First-principles data

Fe5Ir3 (P4/mmm) / r2SCAN / bulk modulus B: 230 GPa
Pa-3 PtP2(110) on Pnma LaFeO3(100) / r2SCAN+rVV10 / work of separation: 1.48 J/m² / shortest film–substrate distance: 2.13 Å / interface dipole: 0.936 eV
ZrC(100) contact to monolayer Bi2Te3 / r2SCAN+rVV10 with HSE06 band edges (remark: this method failed a lab check: a barrier's change between two contacts, against spectra) / p-type barrier height: 1.39 eV
Pm-3m Na3OCl(110) on F-43m BeTe(110) / r2SCAN+rVV10 / work of separation: 0.198 J/m² / shortest film–substrate distance: 3.22 Å / interface dipole: -0.551 eV
P63/mmc Ti3Al(0001) on Pm-3m RuAl(100), fit 2 / r2SCAN+rVV10 / work of separation: 6.29 J/m² / shortest film–substrate distance: 2.34 Å / Φ(Ti3Al) − Φ(RuAl): -0.328 eV
P6_3mc AlN(11-20) with a Fm-3m MgS(100) overlayer / r2SCAN+rVV10 / work of separation: 2.44 J/m² / shortest film–substrate distance: 2.08 Å / interface dipole: -0.493 eV
Fm-3m MgO(100) with a P6/mmm VB2(10-12) overlayer / r2SCAN+rVV10 (remark: this method failed a lab check: work of separation) / work of separation: 2.04 J/m²
(221)-oriented BaPdO3 surface (Pm-3m) / r2SCAN / surface formation energy: 0.93 J/m²